gas-phase reaction SiCl(CH3)3 + Si(CH3)(OSiH3)3 → Si(CH3)4 + SiCl(OSiH3)3, second reactant: a molecular model of a methyl; surface modeled: a low-k organosilicate by PW6B95-D3(BJ)//ωB97X-D3(BJ) (remark: not checked against measurements) → ΔH_rxn at 298 K 25.2 kJ/mol
β-Si3N4 (P63/m), Os on Si's site, net spin 1 μB at charge -1 and 0 μB at charge -2, in a metastable form at charge -2 by DD-r2SCAN (remark: one charge is never the lowest (negative U); a lower electronic state was found; such values missed their lab check) → energy released on relaxing charge state -1 from the equilibrium geometry of charge state -2 to its own 0.83 eV, S (q = -1, from the q = -2 geometry) 23, effective vibrational quantum ħΩ at charge -1 along the generalized coordinate Q between charge states -1 and -2 29 meV, energy released on relaxing charge state -2 from the equilibrium geometry of charge state -1 to its own 0.78 eV, S (q = -2, from the q = -1 geometry) 21, effective vibrational quantum ħΩ at charge -2 along the generalized coordinate Q between charge states -1 and -2 29 meV